DFT results

We ran LDA on Fe2Te [P-3m1] and found that its net magnetization is 0.9 μ_B/atom. We ran BEEF-vdW on the (100) surface of LaNbMnGe2 [I-4m2] (4.0 Å film) and found that its net magnetization is 0.2 μ_B/atom.